First-principles data

DFT-r2SCAN gives a neutral Ca vacancy in Ca3Ru4Ga4 (I-43m) (33-atom cell) a mean radial displacement of the defect's first coordination shell (positive outward) of -0.058 angstrom and a maximum change in position of a host atom of 0.344 angstrom.
DFT-r2SCAN predicts that the (100) facet of CoNiInSb (P21) (9.7 Å thin film) has a γ_surf of 0.61 J m-2.